crystal & symmetry & case & functional & remark & result \\
\hline
rutile GeO$_{2}$ (P42/mnm) with Ce at 6.25% of the Ge positions and a dopant density of 2.2 × 10²¹ /cm³ & - & periodic array of neutral dopants, at the undoped r2SCAN lattice, site symmetry mmm, no spin-orbit coupling & DFT-r2SCAN & not checked against measurements; another form is close in energy, and other methods may prefer it & theoretical in-gap impurity band centroid above the valence band edge 2.68 eV; theoretical lowest energy of the dopant-induced band in the gap, referenced to the top of the valence band 2.68 eV; theoretical top of the impurity band in the band gap, measured from the valence band maximum 2.68 eV; filling factor of the impurity band within the energy gap 0.0 %; Ce character of the in-gap impurity band 99 %; contribution of the atoms neighboring Ce to the in-gap impurity band 0.0 % \\
product complex of the gas-phase abstraction Ti(CH3CH(CH3)O)4 + OH → Ti(CH3CH(CH3)O)3(CH3C(CH3)O) + H2O & - & spin-1/2 state & ωB97M-V//ωB97X-D3(BJ) & not checked against measurements & H − H(separated reactants) at 298 K -141.1 kJ/mol \\
ordered Ga0.25Al0.75P & P-43m & Li_{Al}, chemically ordered alloy & DFT-HSE06 & - & zero-phonon line for electron capture in charge state -1 1.52 eV; reorganization energy for electron capture by the q = -1 defect 0.36 eV; mean phonon energy of the q → q − 1 electron-capture transition with q = -1 37 meV; lower limit on the Huang–Rhys factor for electron capture by a center of charge -1 9.7; configuration-coordinate crossing-point barrier for electron capture by the -1 charge state 0.94 eV; vertical emission energy for radiative electron capture by the -1 state 1.16 eV \\
hydroxylated m-HfO2(-111) with terminal and bridging OH coverages of 2.3 and 2.3 nm⁻² & - & surface Hf atom (bonded to 6 O, and to O of the adsorbate; 1.5 Å below the adsorbate-free surface's top heavy atom) beside the adsorbed product of the step O-ZnEt* + H2O → O-Zn(OH)* + C2H6 (earlier: ZnEt2 binds at O-H and loses Et as C2H6), θ = 0.76 nm⁻² & r²SCAN ΔSCF on r²SCAN+rVV10 geometries & its lab check passed, but had no case like this; its calibration, in a metal, may not carry over; the product may have lower forms; less sure for a transition metal in a compound & Hf 4f7/2 core-level binding energy (CLBE, from the surface's pre-adsorption vacuum level, aligned to one measured peak) 21.46 eV \\
Zn on Al's site near the interface of amorphous Al2O3 on amorphous InGa3Zn2O8 & - & 4.8 Å into the amorphous Al2O3 from interface 2, at a site bonded to 5 O, Fermi level at the VBM of amorphous InGa3Zn2O8, against hcp Zn and fcc Al & HISS & one site in one model; a hybrid's energy for a metal is a doubtful reference; not checked against measurements & formation energy of the -1 charge state 7.56 eV \\
RuH adsorbed on the Al/Ru-terminated RuAl(110) surface & - & - & optB88-vdW//rev-vdW-DF2 & the same calculation in rev-vdW-DF2 missed its lab check & ΔE_form with Ru(s) and H2(g) as reference states 1.21 eV \\
low-quartz SiO2(0001) with 9.7 geminal silanols per square nanometre, in which 6.3 OH per square nanometre have been exchanged for Cl & - & one impact of a neutral 25 eV Ar atom, normally incident, aimed 1.52 Å from Cl at height 0.7 Å and 1.33 Å from O at depth 2.2 Å, substrate temperature 0 K, depths relative to the highest substrate atom, negative above it & r²SCAN molecular dynamics & one trajectory, not a mean & projectile nearest-neighbour distance after 478.9 fs 3.87 Å \\
zinc-blende InP & F-43m & Be on In's site next to S on P's site, charge 0, C3v symmetry, local vibrational mode: the 2nd highest of 6 & PBEsol at r²SCAN's lattice & may lie within the host's longitudinal optical band & harmonic frequency calculated in the 64-atom host supercell with one k-point 363 cm^-1 \\
surface-bound SiBr3CH3 on silicon-terminated Mo5Si3(110) & - & - & detailed balance with unit sticking on optB88-vdW//rev-vdW-DF2 & the same calculation in rev-vdW-DF2 missed its lab check on binding energies; an adsorbed state has a lower form, perhaps behind a barrier & log₁₀ of the desorption rate coefficient in s⁻¹ at 200 °C 11.0; log₁₀ of the desorption rate coefficient in s⁻¹ at 300 °C 11.9; log₁₀ of the desorption rate coefficient in s⁻¹ at 400 °C 12.6 \\
interstitial hydrogen in amorphous indium germanium oxide (In:Ge = 5:1) & - & average over samples & DFT-HSE06 & a learned potential made the glass; not checked against measurements; the RPA puts such levels lower in energy & E_c − E(+1/-1) between the ground-state sites of the two charge states (q = -1: hydride only) -1.23 eV \\
O_i at the (111) twin boundary in MnP-type NiSi & - & A = 1.14 nm² per solute & DFT-r2SCAN & not checked against measurements; the cut leaves faces that lie above the crystal's plain ones & Rice-Wang strengthening energy per solute atom (positive = strengthening, negative = embrittling), solute in its most stable site on either fracture surface -1.78 eV; Δ(2γ_int), solute at its most stable site on either fracture surface -0.25 J/m2; free-surface segregation energy from its most stable form, which pushes one Ni off its site into an interstice, in bulk NiSi (negative if bound) (solute at its most stable site on either fracture surface) -3.75 eV \\
LiF(100) & - & ligand transfer F* + BF2Cl → Cl* + BF3, which hands Cl to a top Li atom (originally bonded to 5 F), 1.18 nm² cell & r²SCAN+rVV10 & the saddle may be that of another motion & Bader atomic charge of the reacting fluorine atom in the transition-state structure -0.89 e; Bader atomic charge of the reacting boron atom in the transition-state structure 2.51 e; Bader atomic charge of the reacting chlorine atom in the transition-state structure -0.89 e \\
free-standing ZrO2 slab (parent phase: polar orthorhombic Pca21, orientation: (001), cation layers: 6) & - & polar axis: c, cell: 1x2 (53 Å²), adsorbates per cell: 2 each of OH⁻ (positive face) and H⁺ (negative face), dopants per cell: 2 Sm on Zr sites (middle layers), O vacancies per cell: 1 & one-shot HSE06 on r²SCAN+rVV10 orbitals and geometries & not checked against measurements; the doped film is only metastable; includes a rearrangement of a face & E_sol, Sm from bixbyite Sm2O3, monoclinic ZrO2 given off -0.122 eV per Sm \\
bare AlN(10-10) & - & ordered monolayer of the carboxylic acid C13H26O2 (R-COOH → RCOO* + H*, R = dodecyl, H* on a surface anion) & r²SCAN+rVV10 on rev-vdW-DF2 geometries & this kind of calculation missed its lab check & surface coverage that minimizes the energy per molecule (out of 2.59, 3.24 and 4.32) 3.24 molecules/nm² \\
In-Zn-O in the amorphous phase (In:Zn at. ratio 2:1) & - & Zn atom (bonded to 4 O; 3.65 Å from the defect) (the higher in coupling of 2 such) at an O vacancy (charge +2; the missing O was bonded to 1 In and 3 Zn; nearest metals Zn at 1.9 Å, Zn at 2.3 Å, Zn at 2.4 Å, In at 2.5 Å and In at 3.3 Å) & LAK on r²SCAN geometries & such values missed their lab check; a learned potential made the glass & ⁶⁷Zn quadrupolar coupling constant C_Q 15.4 MHz \\
gas-phase reaction between Nb(CH3)3Cl2 and SiF2 yielding the insertion product Nb(SiF2CH3)(CH3)2Cl2 & - & - & CCSD(T)//ωB97X-D3(BJ) & the same calculation in ωB97M-V missed its lab check on transition metals' reaction enthalpies & heat of reaction ΔH at 298 K -162.1 kJ/mol \\